transition-state theory on HSE06-D3(BJ)//r2SCAN+rVV10 predicts that the reaction [C5H13O2Si]* + Ru(PhEt)(Et-chd) → [C5H13O2Si]Ru(PhEt)* + Et-chd (Ru(PhEt)(Et-chd) = (1-ethyl-1,4-cyclohexadiene)(ethylbenzene)ruthenium) at a full inhibitor layer of trimethoxy(propyl)silane (bound by Si(nPr)(OMe)3 + H* → SiC5H13O2* + CH4O; 2.8 per nm²) on amorphous SiO₂ with 4.1 OH per 100 Å² of surface (1.45 nm² periodic slab, gas held at 10 Pa) (remark: not checked against measurements; crowded by its periodic images; from a constrained structure, not a true saddle; one patch of a glass that a learned potential made; the constraint may raise the top; the slab has a lower form; the true top may be higher; with estimated vibrations) has an Ea(from adsorbed state, 250 °C) in the Arrhenius rate law of 3.09 eV and a lg(k/s⁻¹) for the reaction starting from the adsorbed state, 250 °C of -16.8.

transition-state theory on optB88-vdW//r2SCAN+rVV10 predicts that the reaction N-H* + Hf(NEtMe)4 → N-Hf(NEtMe)3* + HNEtMe (Hf(NEtMe)4 = tetrakis(ethylmethylamido)hafnium) at a full inhibitor layer of acetylacetone (enol) (bound by Hacac + NH2* → C5H7O2* + NH3; 3.4 per nm²), less one molecule per cell, on amorphous Si₃N₄ with 4.3×10¹⁴ cm⁻² NH₂ and 4.3×10¹⁴ cm⁻² NH (1.16 nm² periodic slab, gas held at 10 Pa) (remark: not checked against measurements; crowded by its periodic images; from a constrained structure, not a true saddle; its edge-sharing tetrahedra may be unusually reactive; one patch of a glass that a learned potential made; the slab has a lower form; with estimated vibrations) has an Ea(from adsorbed state, 250 °C) in the Arrhenius rate law of 2.53 eV and a lg(k/s⁻¹) for the reaction starting from the adsorbed state, 250 °C of -11.2.

transition-state theory on rev-vdW-DF2//r2SCAN+rVV10 gives the reaction MoO2(acac)2 → MoO2(acac)* + acac* (MoO2(acac)2 = bis(acetylacetonato)dioxomolybdenum) on amorphous WO3 with 4.1 OH per nm² (a model of tungsten's native oxide) (1.46 nm² cell, gas at 10 Pa) (remark: this method missed its lab check on sticking probabilities; from a constrained structure, not a true saddle; one patch of a glass that a learned potential made; with estimated vibrations) an Ea(from adsorbed state, 250 °C) in the Arrhenius rate law of 1.74 eV, a lg(k/s⁻¹) for the reaction starting from the adsorbed state, 250 °C of -5.7, a log10(k_rev/s⁻¹) at 250 °C of -7.6 and a log10 of the fraction of impinging molecules that react at 250 °C of -13.5.

transition-state theory on optB88-vdW//r2SCAN+rVV10 gives the reaction [C4H9S]* + TaCl5 → Cl* + [C4H9S]TaCl4 at a full inhibitor layer of butanethiol (bound by BuSH → C4H9S* + ½ H2; 5.9 per nm²) on bare Mo(110) (1.54 nm² cell, gas at 10 Pa) (remark: not checked against measurements; an inhibitor lifts off the surface, over an unknown barrier; from a constrained structure, not a true saddle; includes a rearrangement of the surface; the top may be a constrained point on the way into the layer; with estimated vibrations) an Ea(from adsorbed state, 400 °C) in the Arrhenius rate law of 2.11 eV, a lg(k/s⁻¹) for the reaction starting from the adsorbed state, 400 °C of -3.2 and a log10 of the fraction of impinging molecules that react at 400 °C of -15.2.

transition-state theory on optB88-vdW//r2SCAN+rVV10 predicts that the reaction HfCp(NMe2)3 → C11H22HfN3* + H* (by C-H scission; HfCp(NMe2)3 = (cyclopentadienyl)tris(dimethylamido)hafnium) at a full inhibitor layer of aniline (bound by aniline → C6H6N* + ½ H2; 2.0 per nm²) on clean W(110) surface (1.48 nm² periodic slab, gas held at 10 Pa) (remark: not checked against measurements; its electronic state is in doubt; with estimated vibrations) has an Ea(from adsorbed state, 250 °C) in the Arrhenius rate law of 0.59 eV and a lg(k/s⁻¹) for the reaction starting from the adsorbed state, 250 °C of 2.5.

transition-state theory on ωB97M-V//r2SCAN+rVV10 gives the reaction [C4H10O3P]H* + HfI4 → [C4H10O3P]HfI3* + HI at a full inhibitor layer of butylphosphonic acid (bound by BuPO3H2 + OH* → PC4H10O3* + H2O; 3.3 per nm²) on amorphous HfO₂ with 6.7 OH per 100 Å² of surface (1.19 nm² periodic slab, gas held at 10 Pa) (remark: not checked against measurements; from a constrained structure, not a true saddle; one patch of a glass that a learned potential made; the top may be a constrained point on the way into the layer; with estimated vibrations) an Ea(from adsorbed state, 250 °C) in the Arrhenius rate law of 0.17 eV, a lg(k/s⁻¹) for the reaction starting from the adsorbed state, 250 °C of 10.4, a log10(k_rev/s⁻¹) at 250 °C of 4.0 and a log10 of the fraction of impinging molecules that react at 250 °C of -1.4.

transition-state theory on rev-vdW-DF2//r2SCAN+rVV10 predicts that the reaction MoO2Cl2 → MoO2Cl* + Cl* at a full inhibitor layer of 3-hexyne (bound by hexyne → C6H9* + ½ H2; 3.4 per nm²), less one molecule per cell, on clean Co(0001) surface (1.47 nm² periodic slab, gas held at 10 Pa) (remark: not checked against measurements; from a constrained structure, not a true saddle; the reference layer relaxed to a lower form; with estimated vibrations) has an Ea(from adsorbed state, 400 °C) in the Arrhenius rate law of 0.01 eV, a lg(k/s⁻¹) for the reaction starting from the adsorbed state, 400 °C of 13.1, a log10(k_rev/s⁻¹) at 400 °C of 12.8 and a log10 of forward reaction events per site per second at 400 °C, disregarding the reverse reaction of 4.2.

transition-state theory on optB88-vdW//r2SCAN+rVV10 predicts that the reaction MoCl5 → MoCl4* + Cl* at a full inhibitor layer of acetylacetone (enol) (bound by Hacac → C5H7O2* + ½ H2; 2.7 per nm²), less one molecule per cell, on bare Cu(111) (1.48 nm² cell, gas at 10 Pa) (remark: not checked against measurements; an unconfirmed saddle; with estimated vibrations) has an Ea(from adsorbed state, 400 °C) in the Arrhenius rate law of 0.38 eV, a lg(k/s⁻¹) for the reaction starting from the adsorbed state, 400 °C of 10.4, a log10(k_rev/s⁻¹) at 400 °C of 10.4 and a log10 of forward reaction events per site per second at 400 °C, disregarding the reverse reaction of 4.1.

transition-state theory on rev-vdW-DF2//r2SCAN+rVV10 gives the reaction [C2H5O]* + HfCl4 → Cl* + [C2H5O]HfCl3 at a full inhibitor layer of ethanol (bound by EtOH + OH* → C2H5O* + H2O; 4.7 per nm²) on amorphous Ta2O5 with 4.7 OH per nm² (1.27 nm² cell, gas at 10 Pa) (remark: not checked against measurements; from a constrained structure, not a true saddle; one patch of a glass that a learned potential made; the products lie above the transition state; the slab has a lower form; the top may be a constrained point on the way into the layer; with estimated vibrations) an Ea(from adsorbed state, 250 °C) in the Arrhenius rate law of 0.27 eV, a lg(k/s⁻¹) for the reaction starting from the adsorbed state, 250 °C of 9.5 and a log10 of the fraction of impinging molecules that react at 250 °C of -4.4.

transition-state theory on HSE06-D3(BJ)//r2SCAN+rVV10 gives the reaction HfCl4 → HfCl3* + Cl* on bare amorphous Al₂O₃ surface (1.11 nm² periodic slab, gas held at 10 Pa) (remark: r2SCAN+rVV10 missed its lab check on sticking probabilities; one patch of a glass that a learned potential made) an Ea(from adsorbed state, 250 °C) in the Arrhenius rate law of 0.46 eV, a lg(k/s⁻¹) for the reaction starting from the adsorbed state, 250 °C of 7.7, a log10(k_rev/s⁻¹) at 250 °C of 5.8 and a log10 of forward reaction events per site per second at 250 °C, disregarding the reverse reaction of 4.1.

transition-state theory on rev-vdW-DF2//r2SCAN+rVV10 gives the reaction O-H* + MoO2Cl2 → O-MoO2Cl* + HCl on amorphous MoO₃ surface bearing 4.1 OH groups per square nanometer, a model of the native oxide on Mo metal (1.46 nm² periodic slab, gas held at 10 Pa) (remark: this method missed its lab check on sticking probabilities; an upper limit; from a constrained structure, not a true saddle; one patch of a glass that a learned potential made; with estimated vibrations) an Ea(from adsorbed state, 250 °C) in the Arrhenius rate law of 0.92 eV, a lg(k/s⁻¹) for the reaction starting from the adsorbed state, 250 °C of 4.3 and a log10 of the fraction of impinging molecules that react at 250 °C of -7.1.

transition-state theory on r2SCAN+rVV10 predicts that the reaction MoCp2H2 → MoH2(C5H5)* + C5H5* (MoCp2H2 = bis(cyclopentadienyl)dihydridomolybdenum) at a full inhibitor layer of bis(dimethylamino)dimethylsilane (bound by SiMe2(NMe2)2 → SiC4H12N* + C2H6N*; 1.1 per nm²), less one molecule per cell, on clean TiN(100) (1.78 nm² periodic slab, gas held at 10 Pa) (remark: not checked against measurements; a spectator ligand has slipped on or left its metal; an unconfirmed saddle; its electronic state is in doubt; with estimated vibrations) has an Ea(from adsorbed state, 250 °C) in the Arrhenius rate law of 1.69 eV, a log10(A / s⁻¹) for the reaction from the adsorbed state at 250 °C of 13.1, a lg(k/s⁻¹) for the reaction starting from the adsorbed state, 250 °C of -3.2, a log10(k_rev/s⁻¹) at 250 °C of -5.4 and a log10 of the fraction of impinging molecules that react at 250 °C of -0.9.

transition-state theory on optB88-vdW//r2SCAN+rVV10 predicts that the reaction HfCp(NMe2)3 → C11H22HfN3* + H* (by C-H scission; HfCp(NMe2)3 = (cyclopentadienyl)tris(dimethylamido)hafnium) at a full inhibitor layer of (dimethylamino)trimethylsilane (bound by SiMe3(NMe2) → SiC5H14N* + ½ H2; 1.9 per nm²), less one molecule per cell, on clean Ru(0001) surface (1.57 nm² periodic slab, gas held at 10 Pa) (remark: not checked against measurements; with estimated vibrations) has an Ea(from adsorbed state, 250 °C) in the Arrhenius rate law of 0.50 eV, a lg(k/s⁻¹) for the reaction starting from the adsorbed state, 250 °C of 8.3, a log10(k_rev/s⁻¹) at 250 °C of 5.2 and a log10 of the fraction of impinging molecules that react at 250 °C of 0.0.